Relaxed structures from a DFT study of the aqueous cleavage of the Ge-O bond of Ge(OH)3-OSiH3 (a cluster model of SiGe's oxide) by HF; 6 further explicit waters

They can include metastable forms and fragments. Learned potentials proposed many of the starting structures.

The reactants' complex (1 F, 1 Ge, 19 H, 10 O and 1 Si atoms, singlet), relaxed in B3LYP-D4 in a continuum of water:
32
pbc="F F F"
O -1.145 -0.861 1.333
Ge -1.671 -0.066 -0.168
O -2.425 1.501 0.139
O -0.365 0.02 -1.37
O -2.904 -1.134 -0.827
Si -3.062 -2.116 -2.148
F 3.472 1.649 -0.504
O 0.731 0.812 2.369
O 1.028 2.348 -1.275
O 1.618 -1.844 -0.763
O -0.276 2.953 1.02
O -0.051 -3.356 0.868
O 2.792 -0.129 0.884
H -0.468 -0.311 1.807
H -1.756 2.135 0.504
H 0.127 0.885 -1.365
H -4.337 -2.852 -1.987
H -1.931 -3.073 -2.222
H -3.101 -1.311 -3.393
H 3.167 0.816 0.151
H 0.841 0.943 3.323
H 0.405 1.673 2.002
H 1.023 2.914 -2.062
H 1.977 2.156 -1.075
H 1.117 -2.485 -0.205
H 0.923 -1.227 -1.086
H -0.26 3.879 1.304
H 0.239 2.905 0.175
H -0.484 -2.51 1.133
H 0.345 -3.705 1.68
H 2.063 0.211 1.469
H 2.367 -0.821 0.288

The products' complex (1 F, 1 Ge, 19 H, 10 O and 1 Si atoms, singlet), relaxed in B3LYP-D4 in a continuum of water:
32
pbc="F F F"
O -1.958 0.235 -0.246
Ge -1.318 -1.126 -1.166
O -0.674 -2.46 -0.233
O -0.217 -0.662 -2.455
O 1.206 0.263 2.043
Si 2.191 -1.06 2.202
F -2.709 -1.695 -2.097
O -1.449 0.078 2.367
O -1.656 -2.642 2.244
O 1.599 1.911 -0.004
O -0.773 2.653 -0.987
O 2.254 -0.164 -1.647
O -0.553 1.83 -3.639
H -1.812 0.167 0.742
H -1.08 -2.554 0.678
H -1.82 0.735 2.975
H 3.601 -0.641 2.408
H 1.703 -1.792 3.392
H 2.124 -1.938 1.009
H 0.738 2.267 -0.369
H -1.689 -1.676 2.441
H 1.364 0.906 1.293
H 0.727 -0.506 -2.143
H -2.579 -2.94 2.27
H 2.173 2.677 0.149
H 2.128 0.64 -1.085
H -0.467 0.221 2.352
H -0.707 2.509 -1.96
H 2.805 0.125 -2.39
H -1.269 1.861 -0.681
H -1.378 1.88 -4.146
H -0.507 0.9 -3.316

An intermediate (1 F, 1 Ge, 19 H, 10 O and 1 Si atoms, singlet), relaxed in B3LYP-D4 in a continuum of water:
32
pbc="F F F"
O 1.057 -1.483 2.157
Ge 0.473 0.132 1.622
O -0.729 1.101 2.537
O -1.012 -0.78 0.778
O 1.085 0.733 0.039
Si 2.601 1.331 -0.304
F 1.871 0.97 2.518
O -0.656 1.149 -2.078
O -2.794 0.663 -0.428
O -2.764 2.631 1.478
O -0.408 -2.581 -0.947
O 2.146 -2.896 0.015
O -0.459 -1.268 -3.357
H 1.806 -1.369 2.765
H 1.832 -2.448 0.833
H -1.729 -0.198 0.341
H 3.658 0.415 0.184
H 2.662 1.416 -1.782
H 2.798 2.683 0.268
H -0.264 1.679 3.164
H -0.039 1.026 -1.318
H -0.396 1.983 -2.498
H -2.186 0.984 -1.133
H -2.911 1.432 0.182
H -2.051 2.11 1.916
H -3.508 2.614 2.098
H -0.555 -0.352 -3.001
H -0.759 -1.499 0.087
H 2.383 -3.795 0.29
H 0.535 -2.785 -0.74
H -1.28 -1.44 -3.842
H -0.408 -2.159 -1.842

An intermediate (1 F, 1 Ge, 19 H, 10 O and 1 Si atoms, singlet), relaxed in B3LYP-D4 in a continuum of water:
32
pbc="F F F"
O 0.013 1.302 1.079
Ge -1.474 0.282 0.959
O -3.072 0.905 1.505
O -1.283 -1.446 0.452
O -1.82 0.814 -0.799
Si -3.239 1.235 -1.518
F -1.13 -0.255 2.755
O 2.868 -0.942 -0.393
O 2.773 1.212 -1.821
O 2.282 -0.003 1.869
O 0.944 -1.828 3.425
O 0.713 -1.903 -1.372
O 0.236 0.555 -2.558
H 0.155 1.777 0.245
H -3.194 0.73 2.451
H 2.651 -0.598 0.573
H -4.296 0.215 -1.302
H -3.74 2.549 -1.042
H -2.971 1.337 -2.976
H 1.929 -0.703 2.474
H -1.124 -2.006 1.229
H -0.511 0.712 -1.922
H -0.002 -1.805 -0.695
H 3.344 1.242 -2.604
H 1.482 0.529 1.63
H 0.538 -1.154 -1.987
H 2.945 -0.101 -0.967
H 1.107 -1.784 4.379
H 2.011 -1.405 -0.743
H 0.128 -1.298 3.277
H -0.114 0.757 -3.438
H 1.853 1.079 -2.165

An intermediate (1 F, 1 Ge, 19 H, 10 O and 1 Si atoms, singlet), relaxed in B3LYP-D4 in a continuum of water:
32
pbc="F F F"
O -0.439 1.013 1.635
Ge -1.465 -0.336 1.031
O -3.238 -0.293 1.27
O -0.75 -1.589 -0.021
O -1.861 0.743 -0.622
Si -3.357 1.111 -1.297
F -1.149 -1.268 2.58
O 2.894 -1.562 0.128
O 1.061 -1.1 -1.967
O 2.272 0.769 1.518
O 1.906 2.767 -0.353
O 1.022 -3.313 1.108
O 0.13 1.432 -1.888
H -0.518 1.801 1.074
H -3.494 -0.788 2.065
H 2.731 -0.745 0.654
H -3.047 1.816 -2.562
H -4.108 -0.13 -1.581
H -4.124 2 -0.4
H 2.692 0.959 2.371
H 0.331 -1.332 -1.336
H -0.972 1.071 -1.169
H -0.22 -2.249 0.5
H 0.948 -1.679 -2.736
H 1.297 0.777 1.687
H 1.777 -2.728 0.84
H 2.39 -1.412 -0.701
H 2.179 2.105 0.327
H 1.049 -3.334 2.077
H 2.717 2.987 -0.837
H 0.776 1.945 -1.331
H 0.568 0.56 -2.066
